Calculated properties

- ZrIrP (P-62m), (10-10) surface, 11.0 Å film: r2SCAN mean distance to the nearest neighbour 2.449 Å, distance between the film's outermost nuclei 10.02 Å, shortest distance between two atoms 2.285 Å
- titanium manganese telluride (Ti2MnTe6), isolated sheet: PBEsol density of states within about 0.4 eV of the Fermi level 0.533 states/eV per atom, spin polarisation near the Fermi level -17.15 %, largest spin moment on one atom 2.714 μB
- VWRu intermetallic (P4/nmm, No. 129), (100) surface, film thickness 6.1 Å: rev-vdW-DF2 calculated band gap 0.00 eV
- AgAl (C2/m), (100) surface, 8.2 Å film: HSEsol work function 4.44 eV
- KCr3S5 (C2/m), Mn substituting for Cr (site 1 of 4), 1 in 12: HISS (remark: not the ground state) calculated widest gap near the Fermi level 1.408 eV, calculated gap between filled and empty levels 1.408 eV, net spin moment of the cell 37 μB, largest spin moment on one atom 4.079 μB
- BaCuCoF6 (C2), (100) surface, 5.6 Å film: HSE06 ionization potential 6.88 eV
- potassium sodium gold carbide (KNa2Au3C6) (C2/m, No. 12): SOGGA hole mass (harmonic mean over directions) 0.741 m_e, shear modulus (Hill average) 22.14 GPa, Young's modulus (Hill average) 57.21 GPa, highest zone-centre vibration of the computed cell 1994 cm⁻¹, Poisson's ratio (Hill average) 0.292, longitudinal speed of sound in a polycrystal 3.787 km/s
- yttrium aluminum silicide (YAlSi2) (P-3m1, No. 164), neutral Si vacancy (3-fold site), 32-atom host supercell: r2SCAN mean outward shift of the defect site's first shell of neighbours -0.101 Å, largest shift of a host atom 0.101 Å
- ordered Si0.5Ge0.5 (Pmma, No. 51): HSE06 calculated smallest direct gap 1.023 eV
- calcium bismuth antimonide (Ca2BiSb) (R3m, No. 160), (11-20) surface, film thickness 7.3 Å: LDA (remark: doubtful: it includes the strain energy of another functional's geometry) surface energy 0.75 J/m²
- KAcSeTe (R3m, No. 160), I at the Se position, on 1 of 7 sublattice sites: SOGGA11 (remark: doubtful) net spin moment of the cell 0.001 μB, largest spin moment on one atom 0.000 μB
- full-Heusler FeCo2Ge: LDA density of states within about 0.4 eV of the Fermi level 1.270 states/eV per atom, spin polarisation near the Fermi level -65.63 %, largest spin moment on one atom 2.581 μB
- La9ScSn2 intermetallic (P4/mmm, No. 123): r2SCAN density of states within about 0.4 eV of the Fermi level 1.282 states/eV per atom
- ZnMoO4, B substituting for Zn in a sheet, 1 in 6: r2SCAN lattice constant a 4.749 Å, lattice constant b 4.790 Å, height between the outermost atoms 4.609 Å, mean distance from the doped site to its 4 nearest neighbours 1.738 Å, change in area per atom -1.348 %
- Sn4Cd2Te3S3 (Amm2): LDA volume 25.7 Å³ per atom
- hafnium nickel silicide (HfNi2Si2) (I4/mmm, No. 139), Pb at the Hf position, on 1 of 5 sublattice sites: LDA density of states within about 0.4 eV of the Fermi level 0.523 states/eV per atom
- MgScPt intermetallic (P-62m, No. 189), (10-10) surface, film thickness 6.1 Å: PET-OMat-S (machine-learned potential) surface energy 1.17 J/m²
- calcium tin nitride (Ca4Sn2N) (I41/amd, No. 141): HSE06 calculated band gap 0.00 eV
- ScMoO4F(110) slab (C2/m, No. 12), film thickness 10.5 Å: PET-OMAD-S (machine-learned potential) surface energy 0.48 J/m²
- HfZrBi intermetallic (I4mm, No. 107), (110) surface, film thickness 13.2 Å: HSE06 density of states within about 0.2 eV of the Fermi level 0.684 states/eV per atom
- ordered PdSe0.5S0.5 (P42, No. 77): PET-MAD-S 1.6 (machine-learned potential) bulk modulus 115 GPa
- Ba2CaCu2ZnO6 (P4/mmm, No. 123), neutral interstitial Zn, supercell size: 48 atoms, reference: pure elements: vdW-DF2 (remark: doubtful: it includes the strain energy of another functional's geometry) formation energy 0.86 eV
- nickel vanadium oxide (NiV2O6) (Amm2, No. 38), (010) surface, film thickness 8.0 Å: PBEsol net magnetic moment 0.15 μB per atom
- hafnium tin sulfide (Hf2SnS6) (P-31m, No. 162), isolated sheet, 1L: LDA electron affinity 6.07 eV